DFT results

Crystal & System & Method & e²Qq/h (¹⁴N) [MHz] & Voronoi spin population of the atom [electrons] \\
\hline
wurtzite AlN & aluminum-site lithium, charge -1, spin 1/2, about C3v symmetry, nucleus: N with 3 Al at 1.89 Å and 1 Li at 2.37 Å, with the most spin & r²SCAN on HSE06 geometries & 4.83 & 0.675 \\